NaCa2Se [P4/nmm] | HSE06 | bulk modulus calculated with the HSE06 hybrid functional 21 GPa | G_HSE06 15 GPa | HSE06 Young's modulus 36 GPa
W4Mo [I4/m], (100) surface | r²SCAN | E_vac − EF 3.99 eV